First-principles data

Crystal, Space group, Case, Theory, Remark, Calculated band gap [eV], measured
Ga3AlB2N6, "Amm2, No. 38", at 0.5 GPa, vdW-DF-cx, -, 2.20, -
PbTiO3 (lead(II) titanate), "P4mm, No. 99", +1.2% biaxial strain in the (001) plane, vdW-DF-C09, -, 1.69, -
Pb8S7Se, P2/m, -, r²SCAN, -, 0.66, -
TiO2 (titanium(IV) oxide), "I-42d, No. 122", on the lattice of SnO2, GGA-PBE, -, 3.43, unstrained TiO2 (phase not stated): band gap = 3.2 eV (pure)
MnFePtNi, "P4mm, No. 99", -, GGA-PBE, not the ground state, 0.00, -
KLaZrO4, P4/nmm, on the lattice of KLaTiO4, HSE, -, 4.89, -
HfSi5N8, I-4, on the lattice of GeSi5N8, GGA-PBEsol, -, 3.54, -
FeCo3PdNi3, P-4m2, -2.4% uniaxial strain along [001], PW91, -, 0.00, -